First-principles data

| Crystal | System | Method | Remark | Segregation energy relative to a substitutional site in bulk Ru (negative = favorable segregation) [eV] |
|---|---|---|---|---|
| Ge at the (11-21)[1-100] symmetric tilt grain boundary of hcp Ru | solute on the roomiest Ru site, 0.84 nm² of boundary per solute atom | r2SCAN | this method missed its lab check | -0.67 |